Q: What does PBEsol+DMFT give for La4Ni3O8 in I4/mmm?
A: The largest long-lived d-shell local moment in the paramagnetic state is 0.485 Bohr magnetons and the highest instantaneous on-site magnetic moment of the d electrons is 1.054 Bohr magnetons.

Q: What does AM05 give for trigonal Mg2HgZnTe4 (11-20) in P3m1, #156 (d_slab = 9.0 Å)?
A: The conduction band minimum below the vacuum level is 3.38 eV.

Q: What does Stillinger-Weber (force field) give for orthorhombic CdZn2STe2 in Imm2, #44?
A: The bulk elastic modulus is 60 GPa.

Task: estimate the HSEsol+SOC result for the (010) surface of Ga4AlP3Sb2 in Cm (4.0 Å film).
Answer: ionization potential (IP) 5.74 eV

Task: estimate the HSE06 result for orthorhombic Rb4AlInGa4 in Imm2, #44.
Answer: calculated VBM–CBM gap 0.52 eV

Q: What does PBEsol+SOC give for Bi_Ta in M'-gadolinium tantalate (1 out of 4) (remark: doubtful)?
A: The cell spin magnetic moment is 27.82 Bohr magnetons, the maximum local spin moment is 6.742 Bohr magnetons and the maximum absolute m_orb over all atomic sites is 0.015 Bohr magnetons.

Q: What does PBEsol give for monoclinic AlNb2C in Cm, #8 (remark: doubtful: it relaxed to a cell whose proportions differ from the given one's by over 8%)?
A: The average volume per atom is 14.3 A^3/atom.

Q: What does r2SCAN give for V_C[0] (next to 2 Ta and 4 Zr) in monoclinic Zr2Ta2WC5 in C2/m, #12 (simulation box of 30 atoms)?
A: The average nearest-neighbor outward relaxation at the defect site is 0.073 Å and the maximum host-atom displacement is 0.160 Å.

Task: estimate the optB88-vdW result for a (100) film of Sc3SiN (about 9 Å thick (on the ordered crystal's own axes), with Lu for the outermost Sc).
Answer: workfunction 2.59 eV

Task: estimate the r2SCAN result for monoclinic HfPdSi (010) in P2_1/m, #11 (d_slab = 7.8 Å).
Answer: workfunction 4.42 eV

Task: estimate the HSE06 result for tetragonal RhPt2Zn3 (110) in P4/mmm, #123 (d_slab = 10.7 Å).
Answer: calculated VBM–CBM gap 0.00 eV

Q: What does PBEsol give for trigonal PtNi2Cu3 in P3m1, #156?
A: The bulk elastic modulus is 206 GPa.

Q: What does MACE-MPA-0+D3(BJ) (machine-learned potential) give for the (110) surface of MgSO4 in I41/amd (9.3 Å film)?
A: The specific surface energy is 0.74 J/m^2.

Task: estimate the LDA result for the (110) surface of SrAuBi in F-43m (5.0 Å film).
Answer: ionization potential (IP) 2.74 eV

Task: estimate the r2SCAN+SOC result for V_Bi[0] (site 1 of 2) in orthorhombic Sc4AsBi3 in Cmmm, #65 (32-atom cell, chemical potentials of the pure elements) (remark: doubtful: it includes the strain energy of another functional's geometry).
Answer: energy of formation 2.61 eV

Q: What does r2SCAN+SOC give for In_Ge in a sheet of SnGeTe3 (1 out of 6) (remark: doubtful: it includes the strain energy of another functional's geometry)?
A: The substitution energy E_sub is -0.20 eV.

Q: What does vdW-DF-cx give for tetragonal Sr3MgIn2 (110) in P4/mmm, #123 (d_slab = 8.6 Å) (remark: doubtful: it includes the strain energy of another functional's geometry)?
A: The specific surface energy is 0.76 J/m^2.

Q: What does r2SCAN give for tetragonal TiNbMoGa in P4mm, #99?
A: The lattice constant a is 3.276 Å and the unit-cell edge length c is 6.018 Å.

Task: estimate the MS0 result for triclinic AgTl2AsSe4 in P1, #1.
Answer: calculated max. energy gap near EF 1.466 eV and calculated HOMO-LUMO energy gap ΔEHL 1.466 eV

Q: What does HSE12 give for a 2D form of rhombohedral Sr2SeBr2 in R-3m, #166 (2L)?
A: The calculated VBM–CBM gap is 4.76 eV.

Q: What does PBEsol give for a (001) film of Mn4GeS8 (about 14 Å thick (on the ordered crystal's own axes), with Te for the outermost S) (remark: doubtful)?
A: The D(E) averaged from about 0.2 eV below to about 0.2 eV above EF is 0.525 states/eV per atom, the degree of spin polarisation around EF is 18.83 % and the maximum local spin moment is 1.484 Bohr magnetons.

Task: estimate the r2SCAN+D3(BJ)-ATM result for the (110) surface of Rb2VF2Cl4 in C2/m (22.4 Å film).
Answer: magnetic moment 0.11 μB per atom

Task: estimate the WC result for tetragonal MgPdGa (100) in I4mm, #107 (d_slab = 8.1 Å).
Answer: D(E) averaged from about 0.2 eV below to about 0.2 eV above EF 0.336 states/eV per atom

Task: estimate the SCAN result for the (111) surface of C in Fd-3m (8.2 Å film, hydrogen-capped).
Answer: conduction band minimum below the vacuum level 0.47 eV